DFT results

8-formula-unit SrHfO$_{3}$ perovskite supercell with 1 Ce substituted for Hf, space group P-1, zero stress, pseudocubic axes with a ≤ b ≤ c
functional: PBEsol on r2SCAN+rVV10 geometries
remark: not checked against measurements
a-axis Born effective charge averaged over the Sr atoms: 2.46 e
mean Sr BEC along b: 2.53 e
average Born effective charge of Sr along the c axis: 2.52 e
a-axis Born effective charge averaged over the Hf atoms: 5.76 e
mean Hf BEC along b: 5.77 e
average Born effective charge of Hf along the c axis: 5.74 e